breaking of the Si-N bond by F⁻(aq) in silicon nitride modeled as the cluster Si(OH)3-NHSiH3, 1 further explicit water, etchant at 1 mol/L, associative path by LC-ωPBE-D3(BJ)/SMD//B3LYP-D4 (remark: this method missed its lab check; the change with temperature is unreliable; with so few waters the separated reactants lie too high, so the etchant seems too reactive; ωB97M-V's Si-N barriers are far below those from measured etch rates) => per-bond log10 TST rate (rate in s⁻¹) for 1 M etchant at T = 80 °C 5.3
the aqueous oxidation of the Si-Si bond of SiH2-SiH2 in the ring SiH2(SiH2)5 (a cluster model of amorphous silicon) by HO2⁻, 3 further explicit waters, etchant at 1 mol/L, multistep oxidation by LC-ωPBE-D3(BJ)/SMD//B3LYP-D4 (remark: this method missed its lab check; the change with temperature is unreliable) => per-bond log10 TST rate (rate in s⁻¹) for 1 M etchant at T = 80 °C 0.6